At the r2SCAN+rVV10 level, the reaction TiCl4 → TiCl3* + Cl* (dissociative adsorption) on bare Cu2O(111) (1.24 nm² supercell) (remark: other bonds change too) shows a length of the newly formed Ti–O bond in the product of 1.76 Å and a length of the newly formed Cl–Cu bond in the product of 2.08 Å. At the r2SCAN+rVV10 level, the reaction OH* + H2O2 → OOH* + H2O (surface group's replacement) on anatase TiO2(001) surface hydroxylated with 4.7 singly coordinated (terminal) OH per nm² (1.28 nm² surface cell) shows a Ti-O bond length of the newly formed bond in the product of 1.87 Å.